DFT results

Crystal  Space group  Method  Saturation magnetic polarisation Js [T]  experiment
K6CuF12  R-3  r²SCAN  0.17  -
Li2ZnNpF8  Cmmm  r²SCAN  0.24  -
CsV4S8  C2  r²SCAN  0.17  -
Co2FeO4  P4122  r²SCAN+U  0.33  Co2FeO4 (spinel, Fd-3m): saturation moment per atom = 0.143 μB
RhRb6F12  P-1, #2  r²SCAN  0.065  -